DFT results

Compound  Case  Method  Remark  Energy of formation for charge state +1 [eV]
F on O's site in amorphous InGaZnO4 (cooled at 3 K/ps)  at an O site originally bonded to Ga at 1.88 Å, Zn at 2.02 Å, Zn at 2.10 Å, In at 2.29 Å, Fermi level at the conduction band minimum, against ½F2 and ½O2  HSE06  a learned potential made the glass; not checked against measurements; one site in one model  -0.89